First-principles data

Compound & Symmetry & Theory & Remark & E$_{mix}$ (ref. ZnAl$_{2}$Se$_{4}$ and MgAl$_{2}$Se$_{4}$, both Fd-3m) [meV per atom] \\
\hline
MgZnAl$_{4}$Se$_{8}$ (magnesium zinc aluminum selenide) & No. 216 & DFT-r2SCAN & doubtful: it includes the strain energy of another functional's geometry & 1.930 \\